Computed values

| crystal | symmetry | case | method | work function [eV] |
|---|---|---|---|---|
| MnBe3 | P4/mmm | (111) surface | r²SCAN | 5.0 |
| orthorhombic La₂Pd₄Cu₃(021) slab | Cmce, orthorhombic | - | r²SCAN | 4.0 |